{"formula": "amorphous InGaZnO4 generated with a cooling rate of 270 K/ps", "case": "O atom (neighbours Zn at 2.03 Å (which has 5 O), In at 2.09 Å (4 O), Zn at 2.20 Å (5 O), In at 2.21 Å (6 O); 3.37 Å from the defect) at an O vacancy holding one H (charge 0; as H on metal; the missing O was bonded to 1 In, 1 Ga and 2 Zn; nearest metals Ga at 1.8 Å, Zn at 1.9 Å, Zn at 2.2 Å, In at 2.4 Å and Zn at 3.4 Å)", "xc": "DFT-r2SCAN", "remark": "not checked against measurements; a learned potential made the glass; it may ionize in a larger cell; this form is never the stable one in HSE06", "isotropic ¹⁷O hyperfine constant a_iso [MHz]": -35.8, "principal value of A(¹⁷O) with the smallest magnitude [MHz]": -26.8, "principal ¹⁷O HFCC (middle in magnitude) [MHz]": -26.8, "¹⁷O hyperfine coupling Azz (largest-magnitude principal value) [MHz]": -53.9}
{"formula": "HCHO(ads) → HCO(ads) + H(ads) on Mo(110) at a F precoverage of 10.7 nm⁻²", "case": "surface cell area 1.12 nm²", "xc": "harmonic transition-state theory on r2SCAN+rVV10//rev-vdW-DF2", "remark": "the same calculation in rev-vdW-DF2 missed its lab check on clean surfaces' barriers; the layer has a lower arrangement that the search missed; the layer rearranges into a higher form than its reference, and a lower one may exist; any barrier to entering the layer is left out", "log₁₀ of the reaction probability per gas-surface collision at 300 °C, without blocking by the layer": 0.0}
{"formula": "V_O near the a-La2O3/a-SiO2 interface", "case": "z = 1.8 Å into a-La2O3 (z = 0 at interface 1), bonding neighbors: 4 La", "xc": "DFT-HSE06", "remark": "one site in one model; a metastable level; the glass itself may hold the carrier; a nearby site is lower; a lower state of another sort isn't counted; this method missed its lab check", "(+1/0) charge transition level above the VBM of amorphous La2O3 [eV]": 4.18, "thermodynamic transition level (+1/0), energy below the conduction band minimum of amorphous La2O3 [eV]": 0.55, "(+1/0) charge transition level above the VBM of amorphous SiO2 [eV]": 6.26, "thermodynamic transition level (+1/0), energy below the conduction band minimum of amorphous SiO2 [eV]": 1.21}
{"formula": "4H-SiC", "case": "P_Si–Mg_Si complex, 4H, q = +1, C1 defect symmetry", "xc": "DFT-r2SCAN", "length of the shortest P–C bond at the defect center [angstrom]": 1.742, "total spin moment m_spin [μB]": 2}
{"formula": "monoclinic ZrO2", "sg": "P21/c", "case": "Ga on Zr's site next to a vacancy of O, charge 0, spin 1/2, on the O site with 3 Zr at a mean 2.09 Å, about C1 symmetry, nucleus: Zr with 6 O at 2.04 to 2.28 Å, 3.48 Å from the atom with the most spin", "xc": "DFT-HSE06", "remark": "hardly checked against measurements for such a metal; this charge is never the stable one; much of the isotropic part may be the PAW potential's error; the isotropic part is numerically unsure by about 3 MHz; the orbital term is left out, and may be large; the isotropic part lacks core polarization", "⁹¹Zr principal hyperfine coupling constant of smallest magnitude [MHz]": -29.9, "⁹¹Zr hyperfine interaction tensor eigenvalue of second-largest magnitude [MHz]": -37.7, "⁹¹Zr principal hyperfine coupling constant of largest magnitude [MHz]": -63.6}
{"formula": "the transition state of the gas-phase ligand exchange NbH3Cp2 + AlCl3 → NbH3CpCl + AlCpCl2", "case": "singlet path, step 2 of 2", "xc": "ωB97X-D3(BJ)", "Al–C separation for the bond created by the reaction [angstrom]": 2.11, "Mayer bond order of the new Al–C bond made by the reaction": 1.45}
{"formula": "metastable Al3Sc(111)/N-terminated wurtzite AlN(000-1) coincidence interface with Cl substituting for Sc", "case": "1 solute per 1.16 nm², 4:13 surface unit cell match, twist angle 13.9°, AlN strain 3.2% and 3.2%", "xc": "RPBE", "remark": "not checked against measurements; an idealized interface, with no sites tried inside the AlN; the clean interface may be only metastable; the solute relaxes over 1 Å off that site", "min E_seg vs. substitutional solute in bulk Al3Sc (E_seg < 0: segregation favored) [eV]": -3.08}
{"formula": "bare (10-10)-oriented β-Si3N4 surface", "case": "Si atom (in SiH3; bonded to 3 H, and to N of the surface) of reacted SiH4 (split into SiH3 (on N) and H (on Si)), adsorbed at a surface density of 0.76 × 10¹⁴ per cm²", "xc": "r2SCAN+rVV10", "remark": "other products may be lower", "internuclear distance of the silicon-hydrogen bond [angstrom]": 1.48, "Si–N bond length to the surface [angstrom]": 1.75, "vertical offset Δz from the highest non-H atom of the pre-adsorption surface [angstrom]": 1.7}
{"formula": "the aqueous cleavage of the Si-N bond of Si(NHSiH3)2(NH2)-NHSiH3 (a cluster model of silicon nitride) by HF2⁻ with NH4⁺", "case": "3 further explicit waters, etchant at 1 mol/L, its parts already together, associative path", "xc": "PBE0-D3(BJ)/SMD//B3LYP-D4", "remark": "this method missed its lab check", "relative free energy ΔG of the adduct INT3 at 25 °C with the separated reactants as reference [kJ/mol]": 0.3, "ΔG(isolated reactants → Si–N cleavage TS4) at 25 °C [kJ/mol]": 11.8, "Gibbs free energy change from the separated reactants to the product complex at 25 °C [kJ/mol]": -38.9}
{"formula": "reconstructed OH-terminated amorphous Al2O3 after addition of HF at 5.4 per nm²", "case": "recoil ejection of AlF2 from the surface, outward-normal kick to AlF2 (2× Al-O, 1× Al-F surface bonds, Al at −1.29 Å relative to the highest atom), 1.11 nm² cell area, 0 K, one trajectory, 10.2 eV recoil, fragment comprising the kicked atoms and ligands that remained bound to them, less any that dissociated", "xc": "r2SCAN molecular dynamics", "remark": "may be off, as the trajectory didn't conserve energy well; a learned potential made the glass", "rise of the departing fragment at a time of 10.3 fs [angstrom]": 0.55, "rise of the departing fragment at a time of 20.8 fs [angstrom]": 1.06, "rise of the departing fragment at a time of 32.8 fs [angstrom]": 1.54, "rise of the departing fragment at a time of 47.8 fs [angstrom]": 2.02, "rise of the departing fragment at a time of 65.8 fs [angstrom]": 2.51, "rise of the departing fragment at a time of 98.17 fs [angstrom]": 3.00}
{"formula": "Nb2O5 (amorphous)", "case": "reaction Nb-O + H2 → Nb-H + H-O of one molecule with one Nb-O bond, at the saddle point for one 3.99 Å bond chosen for a low-lying saddle, Nb under attack bound to 6 O, departing O bound to 2 Nb at 55° and 167° from the bond", "xc": "r2SCAN+rVV10", "remark": "a learned potential made the glass; other bonds change too; reducing the cations instead may be far more favourable; the attacked bond doesn't fully break", "imaginary frequency ωi of the unstable mode in an otherwise rigid glass [cm-1]": 860, "distance of the departing oxygen atom from the attacked niobium atom [angstrom]": 3.59, "distance of the molecule's attacking hydrogen atom from the attacked niobium atom [angstrom]": 1.94, "interatomic distance between the reacting molecule's attacking H and the migrating H [angstrom]": 0.99, "separation between the departing oxygen and the hydrogen being transferred [angstrom]": 1.25}
{"formula": "the gas-phase protolysis RuCl4 + HN(CH3)2 → Ru(N(CH3)2)Cl3 + HCl", "xc": "PBE0-D3(BJ)//ωB97X-D3(BJ)", "remark": "the same calculation in ωB97M-V missed its lab check on activation energies; a ground state's spin is unsure", "singlet TS enthalpy relative to isolated reactants (T = 298 K) [kJ/mol]": 6.7}